Calculations on a pair made of a vacancy on the silicon sublattice and sulfur replacing carbon in 4H-carborundum (on the hexagonal site of C and the quasi-cubic site of Si, net spin 2 μB at charge 0 and 1 μB at charge -1) with HISS (remark: the spin is unsure) yield a generalized coordinate change ΔQ, charge states 0/-1 of 0.82 amu^½ Å and a maximum displacement of any atom between the q = 0 and q = -1 geometries of 0.08 Å.